Calculated properties

Task: estimate the DFT (PBEsol) result for BaPd₂As₂ [C2/m, #12].
Answer: Pd–neighbour distance averaged over the 4 closest atoms 2.553 angstrom